First-principles data

trigonal LiNbO$_3$, fluorine in an interstitial position (F$_{\mathrm{i}}$); DFT-r2SCAN (remark: this charge state isn't settled); r$_{min}$(F–Li), charge state q = +7 1.92 Å; r$_{min}$(F–Li), charge state q = +6 1.90 Å; r$_{min}$(F–Li), charge state q = +4 1.96 Å; r$_{min}$(F–Li), charge state q = -1 1.87 Å; r$_{min}$(F–Li), charge state q = -2 1.89 Å